DFT results

HSE06 run on cubic diamond (C), substitutional Tc impurity (Tc(C)), charge +1, spin 1, about Td symmetry, nucleus: C with 3 C at 1.51 Å and 1 Tc at 1.84 Å, 1.84 Å from the atom with the most spin, mean of 4 alike finished: isotropic ¹³C hyperfine coupling constant = -14.3 MHz, dipolar ¹³C hyperfine coupling constant T (A∥ = a_iso + 2T) = -0.18 MHz, Voronoi spin population of the atom = 0.015 electrons, local s-channel spin population (PAW-sphere projection) = -0.005 electrons, p-projected spin magnetization within the atom's PAW sphere = -0.025 electrons